{"formula": "trigonal SrBa2As2", "sg": "P-3m1", "xc": "HSE06", "ΔEf [eV atom⁻¹]": -1.21}
{"formula": "B3 BeS", "case": "-3% equibiaxial strain in (001)", "xc": "r²SCAN", "remark": "without LO-TO splitting", "highest phonon wavenumber at q = 0 (without LO–TO splitting) [cm^-1]": 585}
{"formula": "monoclinic ordered Mg0.75Hg0.25Te", "sg": "Pm", "xc": "LDA", "calculated direct band gap [eV]": 0.977}
{"formula": "orthorhombic TiSiO4", "sg": "Cmmm", "xc": "r²SCAN", "remark": "without LO-TO splitting", "highest phonon wavenumber at q = 0 (without LO–TO splitting) [cm^-1]": 874}
{"formula": "orthorhombic K2P2SO5", "sg": "Imm2", "xc": "mTASK", "calculated band-gap energy [eV]": 6.17}
{"formula": "rhombohedral ordered Ge0.6Si0.4", "sg": "R-3m", "case": "+1.5% equibiaxial strain in (0001)", "xc": "HSE06", "calculated band-gap energy [eV]": 0.91, "measured": "Ge0.6Si0.4 (alloy, amorphous): optical gap = 1.53 eV (film, hydrogenated (about 10 at.% H), E04 gap (absorption 10^4 cm-1), photothermal deflection spectroscopy)"}
{"formula": "YZrCu2Ga2", "sg": "P-6m2", "xc": "PET-MAD-S 1.6 (machine-learned potential)", "min. optical phonon freq. at Γ (imag. as negative) [cm^-1]": 75.80}
{"formula": "monoclinic InBrI2", "sg": "Cm", "xc": "HSE06+D3", "mean distance d_avg of the 4 nearest atoms from the In site [angstrom]": 2.701}